DFT results

1. Pb₃Ru₃O₁₀ (space group P-3m1): r²SCAN magnetic moment per atom 0.00 μB per atom
2. Gd₄LuSc₃O₁₂ (space group P-1): r²SCAN (remark: the magnetic order is undecided) magnetic moment per atom 0.00 μB per atom
3. Pb₂Sb₃O₉Br (space group R-3): HSE06+D3 magnetic moment per atom 0.00 μB per atom
4. Na2Tl5Ag3Mg2Hg2S14 (space group C222): r²SCAN enthalpy of formation -0.54 eV/atom
5. FrPaO₃ (space group Pm-3m): r²SCAN enthalpy of formation -3.21 eV/atom
6. Dy3InSe6 (space group Pnnm), gap: HSE06, wavelength: 589, thickness: 500: an independent-particle absorption spectrum (r2SCAN, shifted to HSE06's gap) (remark: 4f levels left out) theoretical absorption onset relative to the band gap 0.43 eV, refractive index at a wavelength of 589 nm 3.37, birefringence at a wavelength of 589 nm 0.158
7. Na₂LiBa₄AgTe₄F₄(1 0 2) slab (space group P222): r2SCAN+rVV10 surface energy per unit area 0.56 J/m^2
8. Ag₂AlBO₄ (space group I-4), Ag monovacancy (V_Ag): r2SCAN, against HSE06's band edges defect acceptor level above the valence band edge 1.14 eV, trap depth of the deepest defect level, relative to the nearest band edge 1.14 eV
9. NaBaZrSbO₆ (space group P4/nmm), elements: metals: r²SCAN formation energy of the most stable exchange antisite pair 0.13 eV
10. Ni₃Be₂ (space group R-3m): GGA-PBEsol shear modulus G 88 GPa, modulus of elasticity in tension 230 GPa
11. MnAu₆Al₂ (space group P-62m): r²SCAN bulk modulus K 141 GPa
12. In₂(O₂)F₄ (space group C2/m): r2SCAN+rVV10 theoretical energy band gap 2.32 eV